Formula & Case & Theory & Remark & Initial-state oxygen 1s core-electron binding energy minus its mean value in the film without defects [eV] & Defect-induced initial-state shift in the O 1s binding energy of the same atom [eV] \\
\hline
InGaZnO4 (amorphous, quench rate = 270 K/ps) & O atom (bonded to 1 In, 1 Ga and 1 Zn; 2.42 Å from the defect) at interstitial H (charge -1; as a hydroxyl; nearest metals Zn at 2.5 Å, In at 2.5 Å, In at 2.7 Å, Zn at 2.7 Å and Zn at 2.8 Å) & r²SCAN & not checked against measurements; a learned potential made the glass; the structure isn't a minimum in HSE06; it may ionize in a larger cell; metals trap two of the electrons, and in HSE06 such forms are almost never as stable as charge +1; includes a lasting rearrangement of the glass; without the cell's charged background, about 0.2 eV higher per unit of positive charge; with the core hole its sign may differ & -0.50 & -0.09 \\